First-principles data

At the PBE level, the (11-20) facet of Co2 Rh1 in P-3m1 (5.2 Å thick film) shows a surface energy per unit area of 2.2 J/m².
At the r2SCAN+rVV10 level, the (1 1 0) facet of Ga1 P1 (3.9 Å thick film) shows a surface energy per unit area of 0.8 J/m². Experiment gives it a surface energy of 1.9 J/m² (zinc-blende, (110) face).
At the PBEsol level, the (11-20) facet of α-Ti in P63/mmc (10.3 Å thick film) (remark: doubtful: it includes the strain energy of another functional's geometry) shows a surface energy per unit area of 2.2 J/m². Experiment gives Ti (P63/mmc) a mean surface energy of 1.7 J/m².
At the PBE level, the (1 0 0) facet of tetragonal HfO2 (14.4 Å thick film) shows a surface energy per unit area of 1.0 J/m².
According to PBE, the (10-10) facet of C2 Hf1 Ta1 in R-3m (4.6 Å thick film) (remark: doubtful: it includes the strain energy of another functional's geometry) has a surface energy per unit area of 4.0 J/m².
At the LDA level, the (11-20) facet of wurtzite InSb (9.4 Å thick film) (remark: doubtful: it includes the strain energy of another functional's geometry) shows a surface energy per unit area of 0.4 J/m².
According to PBEsol, the (1 1 0) facet of chalcopyrite CuInTe2 (6.6 Å thick film) has a surface energy per unit area of 0.4 J/m².
According to PET-MAD-S 1.6 (machine-learned potential), the (1 0 0) facet of B19 TiPt (11.6 Å thick film) has a surface energy per unit area of 1.9 J/m².
At the PBEsol level, the (010) surface of CuAl3 in C2/m (6.9 Å film) shows a surface energy per unit area of 1.2 J/m².
According to PBE, the (0 1 0) facet of Mo1 Si4 W1 in Cmmm (15.7 Å thick film) has a surface energy per unit area of 2.4 J/m².
According to PBEsol, the (1 0 0) facet of Hf3 N6 Ti1 Zr2 in C2/m (4.7 Å thick film) has a surface energy per unit area of 3.0 J/m².
According to PBE, the (11-20) facet of trigonal Y2O2S (3.8 Å thick film) has a surface energy per unit area of 1.0 J/m².